Simulation summary

Task: estimate the HSE06 result for AgBiCuF<sub>8</sub> (Cm, monoclinic).
Answer: magnetization M 0.09 Bohr magnetons per atom

Q: What does PBEsol give for CrH<sub>6</sub>Na<sub>3</sub> (C2/m, monoclinic) (-0.5% equibiaxial strain in (001))?
A: The magnetization M is 0.30 Bohr magnetons per atom.

Task: estimate the HSEsol result for Ag<sub>3</sub>Al<sub>3</sub>Co<sub>2</sub> (P4/mmm, tetragonal) (at 5 GPa).
Answer: magnetization M 0.33 Bohr magnetons per atom

Task: estimate the PBEsol result for C<sub>4</sub>CrHfV<sub>2</sub> (R3m, rhombohedral).
Answer: magnetization M 0.14 Bohr magnetons per atom

Task: estimate the HSE06 result for CrFrS<sub>2</sub> (R-3m, rhombohedral) (tetrahedral magnetic structure).
Answer: magnetization M 0.00 Bohr magnetons per atom

Task: estimate the AM05 result for Hf<sub>3</sub>O<sub>8</sub>V (R-3m, rhombohedral).
Answer: magnetization M 0.08 Bohr magnetons per atom

Task: estimate the r2SCAN result for UNCl (P4/nmm) (+2% uniaxial strain along [001]).
Answer: magnetization M 0.67 Bohr magnetons per atom

Task: estimate the PBEsol result for MnO<sub>8</sub>PbSb<sub>2</sub> (Cmmm, orthorhombic) (same cell size and shape as MnSnSb<sub>2</sub>O<sub>8</sub>).
Answer: magnetization M 0.26 Bohr magnetons per atom

Q: What does r2SCAN give for CrN<sub>5</sub>Ti<sub>4</sub> (R-3m, rhombohedral)?
A: The magnetization M is 0.24 Bohr magnetons per atom.

Task: estimate the N12 result for CaMgCo4 (F-43m) (+0.75% uniaxial strain along [001]).
Answer: magnetization M 0.84 Bohr magnetons per atom

Q: What does MVS give for Co<sub>4</sub>NiRu (Amm2, orthorhombic)?
A: The magnetization M is 1.43 Bohr magnetons per atom.

Q: What does r2SCAN give for Cr4Zn2CS (P-3m1) (remark: not the ground state; doubtful: it relaxed to a cell whose proportions differ from the given one's by over 8%)?
A: The magnetization M is 1.12 Bohr magnetons per atom.

Q: What does HISS give for Co2Ag2Ir3 (Cm) (+0.8% biaxial strain in the (001) plane)?
A: The magnetization M is 0.88 Bohr magnetons per atom.

Q: What does r2SCAN give for Rb2MnF6 (P63mc) (spins alternating (0001) planes)?
A: The magnetization M is 0.00 Bohr magnetons per atom.

Q: What does PBEsol+SOC give for CrNi6Al (P4/mmm) (on the lattice of CrNi6Sn)?
A: The magnetization M is 0.15 Bohr magnetons per atom.

Task: estimate the HLE17 result for ordered Ni<sub>2</sub>Sn<sub>0.5</sub>Si<sub>0.5</sub>O<sub>4</sub> (F-43m, cubic) (up-up-down-down antiferromagnetic order).
Answer: magnetization M 0.00 Bohr magnetons per atom